First-principles data

* Fe3Ni13 [P4/mmm]: r2SCAN shear modulus 105 GPa, Young's modulus 271 GPa
* orthorhombic ZnMg2O3 [Immm]: r2SCAN shear modulus 111 GPa, Young's modulus 274 GPa
* tetragonal TaLa4N5 [I4]: r2SCAN shear modulus 69 GPa, Young's modulus 174 GPa
* tetragonal Co4Fe5 [I4/mmm]: r2SCAN shear modulus 110 GPa, Young's modulus 280 GPa
* trigonal Li5H4 [P-3m1]: r²SCAN+rVV10 shear modulus 21 GPa, Young's modulus 52 GPa
* tetragonal PtLaGe [I4_1md]: r2SCAN shear modulus 33 GPa, Young's modulus 90 GPa
* orthorhombic Ti5GeSi2 [Cmcm]: r2SCAN shear modulus 99 GPa, Young's modulus 241 GPa
* cubic In4SbP3 [P-43m]: r²SCAN+rVV10 shear modulus 30 GPa, Young's modulus 77 GPa
* monoclinic HgSH [P2_1/c]: r²SCAN+rVV10 shear modulus 9 GPa, Young's modulus 22 GPa
* CaV3O6 [P21/c]: r²SCAN+U shear modulus 81 GPa, Young's modulus 210 GPa
* tetragonal Hf2NiN2 [I4/mmm]: r2SCAN shear modulus 152 GPa, Young's modulus 382 GPa
* CaIn2Sb2 [P63/mmc]: r²SCAN+rVV10 shear modulus 25 GPa, Young's modulus 63 GPa